VMn4N5 (I4/m, #87) was studied in r²SCAN, where its shear modulus G equals 124 GPa and its Young's modulus E equals 315 GPa.
Within r²SCAN, Zn9Li6N8 (Imm2, #44) is found to have a shear modulus G of 82 GPa and a Young's modulus E of 203 GPa.
Within r²SCAN, La2Si2O7 (P21/m, #11) is found to have a shear modulus G of 43 GPa and a Young's modulus E of 113 GPa.
Within GGA-PBEsol, Sc3SiB6 (Pmma, #51) is found to have a shear modulus G of 154 GPa and a Young's modulus E of 359 GPa.
Within r²SCAN, Ba10As6O26 (P-3, #147) is found to have a shear modulus G of 26 GPa and a Young's modulus E of 68 GPa.
Within r2SCAN+rVV10, tetragonal GaAgS2 is found to have a shear modulus G of 18 GPa and a Young's modulus E of 51 GPa. Experiment gives GaAgS2 (I-42d) a shear modulus of 19 GPa and a Young's modulus of 52 GPa.
Within r2SCAN+rVV10, Cs2Te2 (Pbam, #55) is found to have a shear modulus G of 10 GPa and a Young's modulus E of 25 GPa.
Within r²SCAN, Mn3Li2RbSbAs2 (P4/nmm, #129) is found to have a shear modulus G of 23 GPa and a Young's modulus E of 55 GPa.
BePt5Ta (P4/mmm, #123) was studied in r²SCAN, where its shear modulus G equals 100 GPa and its Young's modulus E equals 264 GPa.
BiSr3O (Pm-3m, #221) was studied in r2SCAN+rVV10, where its shear modulus G equals 24 GPa and its Young's modulus E equals 62 GPa.
Within r2SCAN+U, CaLa2Co2Si3O12 (I41/acd) is found to have a shear modulus G of 69 GPa and a Young's modulus E of 181 GPa.
Pt2Ho3 (C2/m, #12) was studied in r²SCAN, where its shear modulus G equals 30 GPa and its Young's modulus E equals 80 GPa.